Simulation summary

amorphous TiO₂-Nb₂O₅-La₂O₃ (molar ratio 66.7:21.3:12); r2SCAN+rVV10 (remark: a learned potential made the glass); ⟨Z*⟩ of La 4.53 e; ⟨Z*⟩ of Nb 6.05 e; ⟨Z*⟩ of O -2.55 e; ⟨Z*⟩ of Ti 5.02 e
amorphous Y₂O₃-Lu₂O₃-HfO₂ (molar ratio 44.2:22.5:33.3); r2SCAN+rVV10 (remark: a learned potential made the glass); ⟨Z*⟩ of Hf 4.73 e; ⟨Z*⟩ of Lu 3.59 e; ⟨Z*⟩ of O -2.43 e; ⟨Z*⟩ of Y 3.75 e